DFT-r2SCAN run on MgAuIn (No. 189) finished: ω_p = 6.33 eV, rms Fermi velocity ⟨v_F²⟩^(1/2) = 9.58 ×10⁵ m/s, bulk resistivity × electron mean free path = 12.4 ×10⁻¹⁶ Ω m², ħω_p,min = 6.19 eV, ħω_p (max) = 6.61 eV, resistivity–mean free path product along the best axis = 11.7 ×10⁻¹⁶ Ω m²
r2SCAN+rVV10 shifted to the HSE06 gap run on TlSeS (No. 5) finished: refractive index n for 589 nm light polarised normal to (001) = 3.61, n_b(589 nm) = 4.13, RI at 589 nm (along a) = 4.35
DFT-HSE06 run on Zn4TlP3 (No. 166) finished: computed band gap with SOC = 0.00 eV
DFT-HSE06 run on CuZnF6 (No. 163) finished: computed E_g (one spin channel) = 3.43 eV
r2SCAN+U run on HgZnCoF6 (No. 163) finished: magnitude of e²qQ/h at the Co site = 102 MHz, highest Co NQR frequency = 21.8 MHz, main component V_zz of the EFG tensor at F = -8.00 ×10²¹ V/m², electric field gradient asymmetry η at the fluorine nucleus = 0.60
r2SCAN+rVV10 run on Cs3Sm2DySe6 (No. 12) finished: energy spacing of the two uppermost valence bands = 0.00 eV
r2SCAN+rVV10 shifted to the HSE06 gap run on C16H38N4O4 (No. 2) finished: principal index of refraction at λ = 589 nm with vibration direction 48° from c = 1.56, RI at 589 nm (vibration direction 33° from a) = 1.62, principal index of refraction at λ = 589 nm with vibration direction 47° from c = 1.63
DFT-r2SCAN run on Ba6Au2Al (No. 71) finished: net spin moment = 0.03 μB per atom
DFT-r2SCAN run on La3InO6 (No. 36) finished: bandgap pressure coefficient α_P = 8.5 meV/GPa, computed slope of E_g versus the natural logarithm of volume = -1.01 eV, computed logarithmic volume derivative of the minimum direct bandgap = -1.79 eV, hydrostatic bulk modulus = 119 GPa
r2SCAN+rVV10 run on Ag3IrCl8 (C222) finished: DOS at E_F = 0.32 per eV per atom
DFT-r2SCAN run on LaCuZn (No. 189) finished: per-atom electron population of the occupied La(5d) states = 2.6, La 5d-band center vs. E_F (occupied states) = -2.04 eV, per-atom electron population of the occupied La(4f) states = 0.2, La 4f-band center vs. E_F (occupied states) = -1.46 eV, per-atom electron population of the occupied Cu(3d) states = 9.7, Cu 3d-band center vs. E_F (occupied states) = -3.37 eV
DFT-r2SCAN run on LaPaV2O8 (I-4) finished: mean atomic volume = 12.8 Å³ per atom
r2SCAN+rVV10 run on (NH4)2PtI6 (No. 225) finished: mean atomic volume = 20.2 Å³ per atom
DFT-r2SCAN run on Ni3Si2 (No. 43) finished: theoretical density = 7.19 g cm⁻³; vs observed: Ni3Si2 (orthorhombic, Cmc21): density 6.75 g/cm³
r2SCAN+rVV10 run on C11H14ClN3O2S (No. 2) finished: effective mass of electrons = 12.00 m0
DFT-r2SCAN run on LaZn9In2 (No. 166) finished: magnitude of e²qQ/h at the In site = 122 MHz, highest In NQR frequency = 20.4 MHz